Calculated properties

* B2 on Ru(0001): optB88-vdW//rev-vdW-DF2 (remark: the same calculation in rev-vdW-DF2 missed its lab check) formation energy ΔEf with respect to gaseous BH3 and H2 -2.15 eV
* gas-phase fragmentation pathway [LaH]⁻ → [H]⁻ + La: ωB97M-V//ωB97X-D3(BJ) (remark: not checked against measurements; includes a large, rough spin-orbit shift; an atom's spin-orbit lowering may be too small) D(0 K) 2.53 eV
* nitrogen substituting for oxygen in amorphous indium gallium zinc oxide (In:Ga:Zn = 1:2:1), O site with Zn–O = 1.99 Å, In–O = 2.16, 2.23 Å and Ga–O = 2.18 Å before defect formation: r²SCAN (remark: a learned potential made the glass; not checked against measurements, and a related check on crystals missed; a single hole may be bound too weakly; one site in one model; the holes would rather be in the valence band) defect correlation energy U_eff 1.60 eV
* rearranged form of amorphous Al2O3 with OH, after replacing 3.6 OH per nm² by Cl, reaction OH(surface) + HCl(g) → Cl(surface) + H2O(g), 1.11 nm² cell: r²SCAN+rVV10 (remark: not checked against measurements; a rebuilt layer, which a real surface needn't reach; one patch of a glass that a learned potential made) mean ΔE_rxn from zero up to this coverage -0.11 eV, average ΔE of reaction over the coverage range from 1.8 per nm² to the present coverage 0.01 eV
* H_O in low-density a-InGaZnO4 (5.53 g/cm³), +1 charge state, H–Ga and H–Zn bond lengths 1.67 and 1.77 Å, shortest H···O distance 2.67 Å: r²SCAN (remark: a learned potential made the glass; this method's wavenumbers just missed their lab check) highest hydrogen mode frequency, harmonic 1657 cm⁻¹, Bader charge on H -0.47 e
* H-terminated Si dangling bond (Si2O≡Si-H) near the HfO2/Si(001) interface, top interface HfO2/Si(001), no. 1, 0.5 Å on the Si side: r²SCAN (remark: one site in one model; shallow levels aren't counted; a lower structure may be missing) most stable charge state over the full Si bandgap 0.00 e
* gas-phase DEA channel Ni(OH) + e⁻ → Ni⁻ + OH: r²SCAN-D4//ωB97X-D3(BJ) (remark: not checked against measurements; the double hybrid and the other functionals disagree) thermochemical onset at 0 K 2.44 eV
* SiI2N(C(CH3)(NCH3))(CH3) adsorbed on Sc/Si-terminated ScSi(010) (axes c < a < b): rev-vdW-DF2 (remark: this method missed its lab check; the program warned about an electronic state; some starts fell apart, so it may be short-lived) formation energy w.r.t. CH4(g), NH3(g), SiH4(g), HI(g) and H2(g) 0.14 eV
* gas-phase reaction Sc(tBu)Cl2 → ScCl2 + tBu: a collision-limit estimate on r²SCAN-D4//PBE0-D3(BJ) (remark: not checked against measurements) upper limit of log10 k∞ (k∞ in s⁻¹) at 200 °C -6.8, upper limit of log10 k∞ (k∞ in s⁻¹) at 300 °C -2.2, upper limit of log10 k∞ (k∞ in s⁻¹) at 400 °C 1.0
* isolated neutral Be–Br diatomic system, lowest-lying state found, measured from the free-atom dissociation limit: scalar-relativistic ωB97M-V (remark: not checked against measurements) pair potential V(r) at r = 0.8 Å 77.36 eV, pair potential V(r) at r = 0.9 Å 51.13 eV, pair potential V(r) at r = 1 Å 33.26 eV, pair potential V(r) at r = 1.1 Å 20.77 eV, pair potential V(r) at r = 1.2 Å 12.13 eV, pair potential V(r) at r = 1.3 Å 6.282 eV
* amorphous oxide with a metal composition of In:Ga:Zn = 3:1:1, O atom (bonded to 3 In and 1 Zn at 1.93 to 2.24 Å), melt-quench model no. 2, without defects: r²SCAN (remark: such values missed their lab check; a learned potential made the glass) ¹⁷O C_Q 3.57 MHz, asymmetry ηQ of the quadrupole coupling tensor 0.41
* Ru at the coincidence interface of Mo(110) with β-Si3N4(0001), substituting on the most open Mo site, one solute atom per 1.05 nm², matched at 15:2 surface cells, rotated by 19.5°, Si3N4 strained by 3.6% and 1.5%: r²SCAN (remark: not checked against measurements; an idealized interface, with no sites tried inside the Si3N4) dopant or impurity segregation energy, bulk Mo substitutional site as zero (negative if trapped) -0.35 eV
* α-cristobalite SiO2 (101) with silanol number αOH = 4.9 nm⁻² (single silanols), N atom (in C12H34N4Zr; bonded to 2 C and Zr; one of 2 alike) of reacted Zr(NEtMe)4 (turned into C12H34N4Zr (with H2 from the slab, on O)), adsorption density 0.61 nm⁻²: r²SCAN ΔSCF on r²SCAN+rVV10 geometries (remark: not checked against measurements; other products may be lower) shift in nitrogen 1s binding energy from that of nitrogen bonded to 2 C and Zr in gaseous tetrakis(ethylmethylamino)zirconium 1.00 eV, initial-state part of the N 1s shift (relative to N bonded to 2 C and Zr in gaseous Zr(NEtMe)4) 1.58 eV, final-state (screening) part of the N 1s shift (relative to N bonded to 2 C and Zr in gaseous Zr(NEtMe)4) -0.58 eV
* Ga(CH3)3 on the clean Pt (111) face, coverage 0.94 per nm², reacted: split into GaCH3 (on Pt) and 2 × CH3 (on Pt), 2 Ga-C bonds opened: vdW-DF2 (remark: the same calculation in r2SCAN+rVV10 missed its lab check) energy of reactive adsorption from the gas phase, negative for exothermic adsorption -2.79 eV
* hydroxylated beta-Ga2O3 (010) surface with 5.8 terminal and 5.8 bridging OH groups per square nanometre, reaction O-H* + ZrCl4 → O-ZrCl3* + HCl (first ligand exchange), 1.37 nm² surface cell: transition-state theory on rev-vdW-DF2//r²SCAN+rVV10 (remark: r2SCAN+rVV10 missed its lab check on barriers; other bonds change too; the products lie above the transition state) common logarithm of the rate constant in s⁻¹ for the adsorbed reactant to cross the barrier at 100 °C 2.4, common logarithm of the rate constant in s⁻¹ for the adsorbed reactant to cross the barrier at 200 °C 4.5, common logarithm of the rate constant in s⁻¹ for the adsorbed reactant to cross the barrier at 300 °C 5.9, common logarithm of the rate constant in s⁻¹ for the adsorbed reactant to cross the barrier at 400 °C 6.8
* surface step TaI5* + SiH3* → TaI4* + SiH3I* on the silicon-terminated (10-12) face of TaSi2: rev-vdW-DF2 (remark: close to its periodic image, so may depend on the cell's size; the barrier may be far too high, as the path may not begin at the reactant's lowest pose; further bonds break past the saddle) Ta–I distance in the transition state, breaking bond 3.69 Å, dTS(I-Si), forming bond 5.10 Å, TS imaginary mode frequency with a frozen slab (absolute value) 38 cm⁻¹, net Bader charge of the adsorbate at the transition state -0.57 e, ΔE_ZPE‡ for the forward reaction -0.01 eV
* bare W(110) versus amorphous Si3N4 with 4.3 NH2 and 4.3 NH per nm², initial uptake of MoOF4 after the inhibitor acetylacetone (enol) (100 Pa; a layer with a one-molecule gap in each cell wherever it stays), precursor at 10 Pa: transition-state theory on optB88-vdW//r²SCAN+rVV10 (no better than guessing on published processes) (remark: r2SCAN+rVV10 missed its lab check on sticking probabilities; first steps on ideal surfaces, not a film's selectivity; one patch of a glass that a learned potential made; the slab has a lower form; this approach missed its lab check on selectivity; uptake on W(110) may be too high) lg of the substrate-to-substrate uptake rate ratio, W(110) divided by Si3N4, T = 250 °C 9.7, lg of the substrate-to-substrate uptake rate ratio, W(110) divided by Si3N4, T = 400 °C 8.5, lg of the substrate-to-substrate uptake rate ratio, W(110) divided by Si3N4, T = 550 °C 7.7
* aqueous [Co(NH3)(OH)(H2O)4]⁺, octahedral, quartet: ωB97M-V/SMD//B3LYP-D4 with no outer waters (remark: a structure keeps a stray imaginary mode) energy of the highest occupied molecular orbital -9.298 eV, energy of the lowest unoccupied molecular orbital (which may be diffuse) 0.506 eV, ΔE_solv (continuum model) -347.5 kJ/mol, dipole moment in the center-of-mass frame 5.27 D
* HF-induced splitting of the Si–N bond in a water-solvated silicon nitride cluster (Si(NH2)2F-NHSiH3), plus 6 explicit H2O, etchant conc. 1 M, proceeding associatively: ωB97M-V/SMD//B3LYP-D4 (remark: this method missed its lab check) Gibbs free energy of the fourth intermediate (adduct) relative to the separated reactants at 25 °C -80.3 kJ/mol, ΔG‡ of TS5 measured from the separated reactants (H-transfer step, 25 °C) -46.7 kJ/mol, ΔG for forming the fifth intermediate, an adduct, from the separate reactants at 25 °C -47.0 kJ/mol, Gibbs energy of the sixth transition state relative to the separated reactants (H transfer, 25 °C) -39.5 kJ/mol, Gibbs free energy of intermediate 6 (adduct) relative to the separated reactants at 25 °C -40.6 kJ/mol, Gibbs energy of the seventh transition state relative to the separated reactants (Si-N breaks, 25 °C) -27.3 kJ/mol
* SiC in P63mc, slip by 1/3[2-1-10] on (0001), 4H polytype, in the shuffle set, with 2×10²⁰ free holes per cm³: LDA on r²SCAN geometries (remark: not checked against measurements) γus (normal and lateral relaxation) 3710 mJ/m²
* S phase (Al2CuMg): r²SCAN (remark: not checked against measurements) areal ballistic conductance for transport normal to the (111) plane 0.653 ×10¹⁵ S/m², mean ballistic G/A, averaged over all planes 0.618 ×10¹⁵ S/m²
* a 6-atom Ag cluster on bare Ge(100), with buckled dimers (p(2×2)), unreacted with the surface: rev-vdW-DF2 (remark: the same calculation in r2SCAN+rVV10 missed its lab check; may include a change of the surface itself; an atom lies within the surface) energy of the heaped or upright form less the flat-lying form 0.36 eV
* [Ni(H2O)6]²⁺ + SO4²⁻ = [Ni(SO4)(H2O)5] + H2O (aqueous), ligand, in any protonation state: sulfate: PBE0-D3(BJ)/SMD//B3LYP-D4 with no outer waters (remark: the same calculation in ωB97M-V/SMD missed its lab check; the method's mean absolute error on like measurements is 8.8 log units) lg K for complex formation at 25 °C 11.7
* gaseous bis(bis(trimethylsilyl)amido)germanium (Ge(hmds)2), C atom (bonded to 3 H and Si; one of 12 alike), isolated molecule: r²SCAN+rVV10 bonded C–H distance 1.09 Å, bonded C–Si distance 1.87 Å